Simulation summary

R3c BaB2O4(11-20) on Fm-3m SrS(100) was studied in r2SCAN+rVV10, where its work of separation equals 0.601 J/m², its shortest distance across equals 2.36 Å and its interface dipole equals -0.741 eV.

Within r2SCAN+rVV10, a PrMg (110)/La2O2Se (0001) junction, fit 4 is found to have a shortest distance across of 2.09 Å and an interface dipole of 1.28 eV.

a Mg2SiO4 (100)/MoSe2 (0001) junction was studied in r2SCAN+rVV10, where its work of separation equals 0.452 J/m², its shortest distance across equals 2.70 Å and its interface dipole equals 0.0306 eV.

Within r2SCAN, amorphous P0.7Hf0.3O2.35 on GaN (remark: a learned potential made the glass) is found to have an insulator density of 3.31 g/cm³ and an insulator's optical permittivity of 2.28.

Within r2SCAN+rVV10, Fm-3m CaF2(111) on Fddd Ag2SO4(001) is found to have a work of separation of 0.519 J/m², a shortest distance across of 2.29 Å and an interface dipole of -0.305 eV.

Within r2SCAN+rVV10, a Pd3Te2 (010)/cubic La2O3 (110) junction is found to have a shortest distance across of 2.14 Å and an interface dipole of 2.10 eV.

Within r2SCAN+rVV10, an orthorhombic perovskite BaTiO3 (100)/CaS (100) junction is found to have a work of separation of 1.78 J/m², a shortest distance across of 2.43 Å and an interface dipole of 0.354 eV.

Within r2SCAN, the (011) surface of UMn6Ge6 (Immm) is found to have a surface energy of 1.40 J/m2.

a film of V on Ge (110) was studied in r2SCAN, where its interface energy equals 0.170 J/m².

Within r2SCAN+rVV10 with HSE06 band edges, Rb2HgO2 (001)/SnTe (100) is found to have a valence offset (film less substrate) of -0.386 eV and a conduction offset (film less substrate) of 2.75 eV.

Within r2SCAN+rVV10, a LaNbO4 (22-1)/Ge (111) junction is found to have a work of separation of 1.09 J/m², a shortest distance across of 1.84 Å and an interface dipole of -0.752 eV.

P63/mmc Nb2AlC(0001) on R-3c AlF3(0001) was studied in r2SCAN+rVV10 with HSE06 band edges (remark: this method failed a lab check: a barrier's change between two metals on one substrate), where its electron barrier equals 2.43 eV and its hole barrier equals 8.31 eV.

Within r2SCAN+rVV10 with HSE06 band edges, Fd-3m Gd2Sn2O7(110) on Pm-3m BaSnO3(110) (remark: 4f levels left out) is found to have a valence offset (film less substrate) of -0.219 eV and a conduction offset (film less substrate) of 1.75 eV.

a Tb (0001)/Sc2Si2O7 (010) junction, fit 2 was studied in r2SCAN+rVV10 (remark: this method failed a lab check: work of separation), where its work of separation equals 1.61 J/m².

HfSeS on HfSe2 was studied in r2SCAN+rVV10 with HSE06 band edges (remark: this method failed a lab check: barrier for holes), where its hole barrier from the lower sheet into the upper equals 0.259 eV.

Within r2SCAN+rVV10 with HSE06 band edges, AgGaTe2 (110)/BaSnF6 (01-12) is found to have a valence offset (film less substrate) of 5.61 eV and a conduction offset (film less substrate) of -1.08 eV.